* β-ZrF₄(100) bearing one additional ZrF₄ unit, reaction Zr* + 4 F* + 2 SiH4(g) → ZrH2F2(g) + 2 SiH3F(g) at the added Zr atom (originally bonded to 6 F), 1.54 nm² cell: ωB97M-V//r2SCAN+rVV10 (remark: r2SCAN+rVV10 missed its lab check on which materials etch) overall energy of reaction per atom etched 4.20 eV
* crystalline GaF₃ (R-3c), etch reaction GaF3(s) + 2 Htfac(g) → GaF(tfac)2(g) + 2 HF(g) (tfac = trifluoroacetylacetonate): HSE06-D3(BJ)//r2SCAN+rVV10 (remark: only r2SCAN+rVV10 has a lab check's verdict) overall energy of reaction per atom etched 1.52 eV